Al1 Au2 Hf1 [Fm-3m], substitutional Pt impurity at the Au site (PtAu), 1 in 16 | r2SCAN+SOC (remark: doubtful) | substitutional energy: -1.19 eV
Rh1 Y6 Zn1 [C2/m], substitutional Al impurity at the Zn site (AlZn), 1 in 4 | PBEsol | substitutional energy: 0.07 eV
As1 Ga6 Sb5 [C2], substitutional Si impurity at the Ga site (SiGa) (next to 4 Sb), 1 in 24 | PBEsol (remark: doubtful) | substitutional energy: 0.84 eV
Pd20Te7 [R-3], Ni substituting for Pd (site 3 of 4), 1 in 20 | HSE06 | substitutional energy: 0.84 eV
C2 Cr4 Ge1 P1 [P-6m2], substitutional As impurity at the P site (AsP), 1 in 4 | r2SCAN | substitutional energy: 0.84 eV
Hf2 Se8 Ta1 Ti1 [C2/m], substitutional P impurity at the Se site (PSe) (next to 1 Hf and 2 Ta), 1 in 24 | rVV10 | substitutional energy: 0.77 eV
Al4 Ca1 Ir1 Si2 [P4/mmm], substitutional Mg impurity at the Ca site (MgCa), 1 in 4 | HSE06 | substitutional energy: 2.00 eV
Ge1 Pd1 Se3 [C2/m], substitutional Sb impurity at the Se site (SbSe) (site 1 of 3), 1 in 18 | rVV10 | substitutional energy: 1.00 eV
NbSnS2Se2 [P-3m1], Al substituting for Sn, 1 in 4 | r2SCAN+SOC (remark: doubtful: it includes the strain energy of another functional's geometry) | substitutional energy: -1.48 eV
In2GaAs2Sb [I-4m2], Pb substituting for In, 1 in 10 | r2SCAN | substitutional energy: 1.27 eV
Fe1 Si2 Zr6 [P31m], substitutional Zn impurity at the Si site (ZnSi), 1 in 6 | PBEsol | substitutional energy: 1.71 eV
S6 Sn3 Te2 Zr1 [Cm], substitutional Br impurity at the S site (BrS) (site 2 of 4), 1 in 12 | HSE06 | substitutional energy: -0.33 eV